Computed values

Formula, Case, Method, Remark, Result
"SiO2(101) (α-cristobalite, 4.9 surface Cl/nm²)", "reaction Cl* + Hf(MeCp)2Me(OMe) → Me* + Hf(MeCp)2Cl(OMe) (Hf(MeCp)2Me(OMe) = methoxo(methyl)bis(methylcyclopentadienyl)hafnium), 1.63 nm² periodic slab, gas held at 10 Pa", transition-state theory on rev-vdW-DF2//r2SCAN+rVV10, this method missed its lab check on sticking probabilities; a higher saddle may lie on the way; with estimated vibrations, "base-10 logarithm of the per-site net rate in s⁻¹ at 150 °C, assuming no competing reactions -12.4; base-10 logarithm of the per-site net rate in s⁻¹ at 250 °C, assuming no competing reactions -11.0; base-10 logarithm of the per-site net rate in s⁻¹ at 350 °C, assuming no competing reactions -10.0; base-10 logarithm of the per-site net rate in s⁻¹ at 450 °C, assuming no competing reactions -9.3"
bare Ru(0001) surface, "tetrakis(dimethylamido)hafnium adsorbed on a full inhibitor layer of butyltrihydroxysilane (bound by Si(nBu)(OH)3 → SiC4H11O3* + ½ H2; 5.1 per nm²), less one molecule per cell,, 1.57 nm² periodic slab, gas held at 10 Pa", transition-state theory on r2SCAN+rVV10, not checked against measurements; the reference layer relaxed to a lower form; with estimated vibrations, "log10 of the equilibrium fractional coverage by the intact molecule at 250 °C, ignoring reactions -10.0"
"amorphous MoO3 with 4.1 OH per nm² (a model of molybdenum's native oxide), carrying the product of O-H* + Ru(EtCp)(NC4H4) → O-Ru(EtCp)* + pyrrole", "H2 adsorbed, 1.46 nm² surface unit cell", transition-state theory on optB88-vdW//r2SCAN+rVV10, not checked against measurements; one patch of a glass that a learned potential made; the precursor's own reaction is doubtful, Arrhenius activation energy for molecular desorption (250 °C) 0.04 eV; log10(k_des/s⁻¹) for molecular desorption at 150 °C 12.1; log10(k_des/s⁻¹) for molecular desorption at 250 °C 12.2; log10(k_des/s⁻¹) for molecular desorption at 350 °C 12.2; log10(k_des/s⁻¹) for molecular desorption at 450 °C 12.3
bare W(110), "reaction Hf(NMe2)4 → Hf(NMe2)3* + NMe2* (Hf(NMe2)4 = tetrakis(dimethylamido)hafnium) at a full inhibitor layer of 1-octanethiol (bound by OctSH → C8H17S* + ½ H2; 6.1 per nm²), less one molecule per cell,, 1.48 nm² cell", optB88-vdW//r2SCAN+rVV10, "not checked against measurements; from a constrained structure, not a true saddle; the inhibitors move aside, over an unknown barrier", "saddle-point energy relative to the isolated reactants 6.83 eV; surface reaction barrier starting from the adsorbed state 7.63 eV; inhibitor-induced shift in transition-state energy (inhibited minus uninhibited surface, each at its best site) 9.79 eV"
amorphous HfO2 surface with an OH density of 6.7 nm⁻², "reaction SiH3Cl → SiH3* + Cl*, 1.19 nm² surface unit cell", ωB97M-V//r2SCAN+rVV10, not checked against measurements; one patch of a glass that a learned potential made; other bonds change too, "reaction energy to the adsorbed products, relative to the separated reactants -1.53 eV"
bare (100) face of TiN, "reaction [C8H18O3P]* + Ru(tmm)(CO)3 → [C8H18O3P]Ru(tmm)(CO)2* + CO (Ru(tmm)(CO)3 = tricarbonyl(trimethylenemethane)ruthenium) at a full inhibitor layer of octylphosphonic acid (bound by OctPO3H2 → PC8H18O3* + ½ H2; 5.0 per nm²), less one molecule per cell,, 1.78 nm² surface unit cell", r2SCAN+rVV10, "not checked against measurements; from a constrained structure, not a true saddle; its electronic state is in doubt", surface reaction barrier starting from the adsorbed state 3.86 eV
bare Cu(111) surface, "reaction Ru(tmm)(CO)3 → Ru(tmm)(CO)2* + CO* (Ru(tmm)(CO)3 = tricarbonyl(trimethylenemethane)ruthenium) at a full inhibitor layer of butyltrihydroxysilane (bound by Si(nBu)(OH)3 → SiC4H11O3* + ½ H2; 5.4 per nm²), less one molecule per cell,, 1.48 nm² periodic slab, gas held at 10 Pa", transition-state theory on r2SCAN+rVV10, "not checked against measurements; a lower path may exist; a surface atom is drawn up, over an unknown barrier; from a constrained structure, not a true saddle; the final products' energy is unknown; the inhibitors move aside, over an unknown barrier; the reference layer relaxed to a lower form; with estimated vibrations", "base-10 logarithm of the per-site net rate in s⁻¹ at 150 °C, assuming no competing reactions -47.0; base-10 logarithm of the per-site net rate in s⁻¹ at 250 °C, assuming no competing reactions -38.3; base-10 logarithm of the per-site net rate in s⁻¹ at 350 °C, assuming no competing reactions -32.3"
wurtzite CoO(0001) with 5.7 bridging OH per nm² (a model of native cobalt oxide), "reaction O-[C6H11]* + HfCl4 → O-HfCl3* + [C6H11]Cl at a full inhibitor layer of 3-hexyne (bound by hexyne + H* → C6H11*; 2.8 per nm²), 1.40 nm² surface unit cell", HSE06-D3(BJ)//r2SCAN+rVV10, "not checked against measurements; from a constrained structure, not a true saddle", saddle-point energy relative to the isolated reactants 2.62 eV; surface reaction barrier starting from the adsorbed state 3.06 eV